First-principles data

formula	symmetry	system	method	remark	result
amorphous In2O3	-	reaction In-O + CH3OH → In-OCH3 + H-O of one molecule with one In-O bond, lowest found in a search over such bonds	PBE0-D3(BJ) on r²SCAN+rVV10 geometries	the same calculation in r2SCAN+rVV10 missed its lab check on reaction energies; a learned potential made the glass; the search is unsure in glasses with a metal; the attacked bond doesn't fully break	reaction energy (from the free gas and the empty glass, negative if favourable) 0.19 eV
BeTe	F4̄3m	in shear on (111) along [11-2], other stresses relaxed	r2SCAN meta-GGA	-	true shear stress (at 42% shear strain) 7.04 GPa; true shear stress (at 45.5% shear strain) 7.10 GPa